Computed values

crystal & symmetry & system & theory & CBM effective mass [m_e] \\
\hline
HfSn3O8 & #65 & - & r²SCAN & 0.23 \\
LiNbS3 & #161 & -1.5% biaxial strain in the (0001) plane & r²SCAN & 0.81 \\